{"compound": "boron phosphide", "space_group": "R3m", "method": "DD-r²SCANH", "Eg^dir − Eg (DD-r2SCANH) [eV]": 1.76}
{"compound": "Nb3TeBr4Cl3", "space_group": "P3m1", "method": "DD-r²SCANH with spin-orbit coupling", "Eg^dir − Eg (DD-r2SCANH) [eV]": 0.00}
{"compound": "MgGa2GeN4", "space_group": "I-42m", "method": "DD-r²SCANH with spin-orbit coupling", "Eg^dir − Eg (DD-r2SCANH) [eV]": 0.00}
{"compound": "delafossite copper indium oxide", "space_group": "R-3m", "method": "DD-r²SCANH with spin-orbit coupling", "Eg^dir − Eg (DD-r2SCANH) [eV]": 0.93}
{"compound": "MgZnSi2As4", "space_group": "I-4", "method": "DD-r²SCANH with spin-orbit coupling", "Eg^dir − Eg (DD-r2SCANH) [eV]": 0.00}
{"compound": "CuInGaPSe2", "space_group": "Imm2", "method": "DD-r²SCANH with spin-orbit coupling", "Eg^dir − Eg (DD-r2SCANH) [eV]": 0.00}
{"compound": "ordered Ga2Te1.5Se1.5", "space_group": "P1", "method": "DD-r²SCANH with spin-orbit coupling", "Eg^dir − Eg (DD-r2SCANH) [eV]": 0.02}
{"compound": "3R-LaCuO2", "method": "DD-r²SCANH with spin-orbit coupling", "Eg^dir − Eg (DD-r2SCANH) [eV]": 0.03}